Compound, Symmetry, System, Functional, Remark, Result
diffusion of the Cu self-interstitial along the metastable form of the Σ5 (310)[001] symmetric tilt grain boundary in θ-CuAl2, -, -, PBEsol, "not checked against measurements; metastable, as the host can rebuild around the defect", migration barrier along [001] 0.15 eV
"V_Y on YSi(110) (CrB prototype, Si termination)", -, "unreconstructed surface, lowest-energy termination", PBEsol, the same calculation in r2SCAN missed its lab check on pure metals' adatoms; its lowest form is 2 × Si vacancy plus Y vacancy plus 2 × Si adatom; a lower path may exist; a lower form of the defect may exist; uses lower magnetic states in which it wasn't relaxed; this ideal face wouldn't be stable in equilibrium, "migration barrier along [001] 2.11 eV; activation energy for diffusion along [001] (formation + migration), stoichiometric crystal at 300 °C 3.65 eV; diffusion barrier along [001] measured from the lowest-energy metastable state on the pathway 1.27 eV; migration barrier perpendicular to [001] 4.18 eV; total activation energy of diffusion (E_form + E_mig), direction perpendicular to [001], stoichiometric crystal at 300 °C 5.73 eV; ETS − E(unreconstructed defect) for migration across [001] 3.34 eV"
diffusion of the Ni vacancy in bulk fluorite NiSi2, -, -, RPBE, not checked against measurements, activation energy for migration 1.84 eV
Zr, P63/mmc, "Cu migration by the vacancy mechanism, on Zr's site, paired with a vacancy of Zr", PBEsol on r²SCAN geometries, not checked against measurements, "activation energy for migration within the (001) plane 0.86 eV; upper bound on the migration barrier for three-dimensional diffusion 0.92 eV; maximum saddle-point energy of the dopant-moving jumps, with the lowest dopant–vacancy pair as zero 0.86 eV; solute–vacancy binding energy (positive = attractive) 0.06 eV"